Computed values

hexagonal Al3LaSi2 in P6/mmm by DFT (r2SCAN) → avg. Bader vol. (La) 22.9 Å³, avg. Bader vol. (Al) 12.2 Å³, avg. Bader vol. (Si) 26.8 Å³
hexagonal Ba5Ga5Ge in P-6m2 by DFT (r2SCAN) → avg. Bader vol. (Ba) 30.3 Å³, avg. Bader vol. (Ga) 25.6 Å³, avg. Bader vol. (Ge) 52.9 Å³
Fr6ICl5 in C2/m by r²SCAN+rVV10 → avg. Bader vol. (Fr) 45.6 Å³, avg. Bader vol. (I) 59.5 Å³, avg. Bader vol. (Cl) 40.4 Å³
cubic CaO6PoRa2 in Fm-3m by DFT (r2SCAN) → avg. Bader vol. (Ra) 26.6 Å³, avg. Bader vol. (Ca) 11.1 Å³, avg. Bader vol. (Po) 11.3 Å³, avg. Bader vol. (O) 14.7 Å³
orthorhombic barium difluoride in Pnma by DFT (r2SCAN) → avg. Bader vol. (Ba) 23.1 Å³, avg. Bader vol. (F) 15.3 Å³
ScTeS in Cmcm by r²SCAN+rVV10 → avg. Bader vol. (Sc) 10.9 Å³, avg. Bader vol. (Te) 35.3 Å³, avg. Bader vol. (S) 28.6 Å³
orthorhombic Ag3Au2Cu2 in Cmmm by DFT (r2SCAN) → avg. Bader vol. (Cu) 11.3 Å³, avg. Bader vol. (Ag) 16.5 Å³, avg. Bader vol. (Au) 19.1 Å³
trigonal Cl6LiPaTl in P-31c by r²SCAN+rVV10 → avg. Bader vol. (Li) 3.7 Å³, avg. Bader vol. (Tl) 32.5 Å³, avg. Bader vol. (Pa) 19.7 Å³, avg. Bader vol. (Cl) 34.3 Å³
orthorhombic Ir2Sn2Sr3 in Pbcm by DFT (r2SCAN) → avg. Bader vol. (Sr) 20.2 Å³, avg. Bader vol. (Ir) 31.4 Å³, avg. Bader vol. (Sn) 32.6 Å³
tetragonal Hg2NaO4Tc in I-4m2 by r²SCAN+rVV10 → avg. Bader vol. (Na) 8.9 Å³, avg. Bader vol. (Hg) 42.7 Å³, avg. Bader vol. (Tc) 10.7 Å³, avg. Bader vol. (O) 18.9 Å³
BaTa(BF4)F6 in P2/c by DFT (r2SCAN) → avg. Bader vol. (Ba) 24.0 Å³, avg. Bader vol. (Ta) 8.7 Å³, avg. Bader vol. (B) 1.0 Å³, avg. Bader vol. (F) 16.0 Å³
tetragonal Ge2LaRhZn in I-4m2 by DFT (r2SCAN) → avg. Bader vol. (La) 21.7 Å³, avg. Bader vol. (Rh) 20.3 Å³, avg. Bader vol. (Zn) 13.9 Å³, avg. Bader vol. (Ge) 19.4 Å³
monoclinic Co2Mg3Tb4 in P2/m by DFT (r2SCAN) → avg. Bader vol. (Tb) 23.3 Å³, avg. Bader vol. (Mg) 23.4 Å³, avg. Bader vol. (Co) 26.9 Å³
monoclinic K2S7Sb4 in C2/c by r²SCAN+rVV10 → avg. Bader vol. (K) 20.7 Å³, avg. Bader vol. (Sb) 24.6 Å³, avg. Bader vol. (S) 30.0 Å³
monoclinic O12P4Sb in P2_1 by DFT (r2SCAN) → avg. Bader vol. (Sb) 11.8 Å³, avg. Bader vol. (P) 2.9 Å³, avg. Bader vol. (O) 15.8 Å³
Ba2SiTe5 in Cm by r²SCAN+rVV10 → avg. Bader vol. (Ba) 29.8 Å³, avg. Bader vol. (Si) 16.3 Å³, avg. Bader vol. (Te) 46.1 Å³